{"compound": "Mg4Pt7Si6", "space_group": "Im-3m", "method": "r2SCAN", "ΔHf [eV per atom]": -0.8}
{"compound": "Cs2Pd3Po4", "space_group": "Fmmm", "method": "r2SCAN+rVV10", "energy separation between the two highest valence bands [eV]": 0.56}
{"compound": "Y2MnIr4P3", "space_group": "P-4m2", "method": "r2SCAN+SOC", "magnetocrystalline anisotropy K [MJ/m³]": 4.14, "E_MAE [meV per magnetic atom]": 4.2}
{"compound": "HfPtGe", "space_group": "Pnma", "method": "r2SCAN", "volume-normalized absorption cross section of a small nanosphere in water (400–700 nm) [μm²/μm³]": 11, "volume-normalized absorption cross section of a small nanosphere in water (700–1350 nm) [μm²/μm³]": 2.9}
{"compound": "CaGe2", "space_group": "P-3m1", "method": "r2SCAN", "avg. Bader charge (Ca) [e]": 1.38, "avg. Bader charge (Ge) [e]": -0.69}
{"compound": "Mg2RuGa3", "space_group": "P6_3/mmc", "method": "r2SCAN", "average Bader volume of Mg [Å^3]": 6.4, "average Bader volume of Ru [Å^3]": 26.6, "average Bader volume of Ga [Å^3]": 19.9}
{"compound": "La4ZnGaO", "space_group": "Cmcm", "method": "r2SCAN", "volume [Å³ per atom]": 27}
{"compound": "SrZnOSe", "space_group": "Cmc2_1", "method": "r2SCAN shifted to the HSE06 gap", "direct-transition absorption onset at α = 1 × 10⁴ cm⁻¹ [eV]": 3.27, "calculated optical absorption onset relative to Eg [eV]": 0.07, "direct-transition absorption onset at α = 10 × 10⁴ cm⁻¹ [eV]": 4.27, "α_dir(589 nm) [per μm]": 0.00, "ideal solar conversion efficiency of a 0.5 micron thick PV cell without phonon-assisted absorption [%]": 2.4}
{"compound": "LiMg2TcN4", "space_group": "Pmn2_1", "method": "r2SCAN", "distance to the convex hull [meV/atom]": 0.0, "crystal binding energy relative to isolated atoms [eV per atom]": 4.50, "crystal density [g/cm^3]": 3.48}
{"compound": "Y3SbSe2", "space_group": "P-3m1", "method": "r2SCAN+rVV10", "density of states at the Fermi level [per eV per atom]": 0.39}
{"compound": "K2TlIrBr6", "space_group": "R-3", "method": "r2SCAN+rVV10", "volume [Å³ per atom]": 32}
{"compound": "Rb2HCl", "space_group": "R-3m", "method": "r2SCAN+rVV10", "volume [Å³ per atom]": 31}